Simulation summary

compound, system, functional, remark, result
amorphous SiO2 with 4.1 OH per nm², "band of the antisymmetric C-H stretch of CH3 bonded to N (the higher in wavenumber of 2 such; 4 modes per cell) at the reacting site before the step O-H* + O-Hf(C5H5)(NMe2)2* → (O)2Hf(C5H5)(NMe2)* + HNMe2 (earlier: HfCp(NMe2)3 binds at O-H and loses NMe2 as HNMe2), 1.5 nm² cell", r2SCAN+rVV10, "such values missed their lab check in r2SCAN+rVV10; one small patch, and a learned potential made the glass", lowest harmonic normal-mode frequency within the band 3051 cm-1; ω_harm (highest mode of the band) 3109 cm-1; ν̃_harm (E ⊥ surface) 3083 cm-1; harmonic frequency for in-plane polarization 3061 cm-1
(2×1) Si(001) with H termination everywhere else, "band of the antisymmetric Si-H stretch of SiH3 bonded to Ge (2 modes per cell) at the reacting site after the step SiH3Cl(g) → SiH3* + Cl* (at neighbouring atoms of two dimers in one row (bare Ge and bare Ge)), cell area 2.4 nm²", r2SCAN+rVV10, the product may have lower forms, lowest harmonic normal-mode frequency within the band 2223 cm-1; ω_harm (highest mode of the band) 2236 cm-1; ν̃_harm (E ⊥ surface) 2236 cm-1; harmonic frequency for in-plane polarization 2228 cm-1
Ge(100)-(2×1) with the dangling bond of each dimer atom saturated by H, "band of the Ge-H stretch of GeH bonded to three Ge (8 modes per cell), cell area 1.3 nm²", r2SCAN+rVV10, -, lowest harmonic normal-mode frequency within the band 2051 cm-1; ω_harm (highest mode of the band) 2071 cm-1; ν̃_harm (E ⊥ surface) 2071 cm-1; harmonic frequency for in-plane polarization 2055 cm-1
β-Si3N4(0001) with 6.0 NH2 and 6.0 NH per nm², "band of the symmetric N-H stretch of weakly hydrogen-bonded NH2 bonded to Si (2 modes per cell) at the reacting site after the step Mo(CO)6 → Mo(CO)5* + CO, 1.5 nm² cell", r2SCAN+rVV10, such values missed their lab check in r2SCAN+rVV10; the product may have lower forms, lowest harmonic normal-mode frequency within the band 3504 cm-1; ω_harm (highest mode of the band) 3534 cm-1
hydroxylated α-Al2O3(0001) (15.3 bridging OH/nm²), "band of the bend of CH bonded to two C and Hf (mixed with the C-C stretch of CH bonded to two C and Hf; the 4th highest in wavenumber of 8 such; 3 modes per cell) at the reacting site after the step O-H* + Hf(MeCp)2Me(OMe) → O-Hf(MeCp)2(OMe)* + CH4, cell area 1.4 nm²", r2SCAN+rVV10, such values missed their lab check in r2SCAN+rVV10; the product may have lower forms, lowest harmonic normal-mode frequency within the band 1061 cm-1; ω_harm (highest mode of the band) 1096 cm-1
"hydroxylated rutile SnO2(110), with 4.7 terminal OH and 4.7 bridging OH per nm²", "band of the bend of OH bonded to Sn (6 modes per cell), cell area 1.3 nm²", r2SCAN+rVV10, such values missed their lab check in r2SCAN+rVV10, lowest harmonic normal-mode frequency within the band 922 cm-1; ω_harm (highest mode of the band) 938 cm-1
hydroxylated (-111)-oriented monoclinic HfO2 surface with 2.3 × 10¹⁴ terminal and 2.3 × 10¹⁴ bridging OH per cm², "band of the skeletal bend at W bonded to five F and two O (mixed with the Hf-F stretch of F bonded to Hf and W; skeletal bend at Hf bonded to F and six O; the 2nd highest in wavenumber of 3 such; 3 modes per cell) at the reacting site after the step O-H* + WF6 → O-WF5* + HF, cell area 1.3 nm²", r2SCAN+rVV10, "such values missed their lab check in r2SCAN+rVV10; the product may have lower forms; less sure, as it couples to atoms that were held", lowest harmonic normal-mode frequency within the band 403 cm-1; ω_harm (highest mode of the band) 450 cm-1; ν̃_harm (E ⊥ surface) 415 cm-1; harmonic frequency for in-plane polarization 424 cm-1
hydroxylated β-Ga2O3(010) surface with 5.8 terminal and 5.8 bridging OH groups per nm², "band of the bend of OH bonded to Ga (mixed with the bend of OH bonded to two Ga; the 4th highest in wavenumber of 4 such; 2 modes per cell), cell area 1.4 nm²", r2SCAN+rVV10, such values missed their lab check in r2SCAN+rVV10; noisy force constants, lowest harmonic normal-mode frequency within the band 784 cm-1; ω_harm (highest mode of the band) 792 cm-1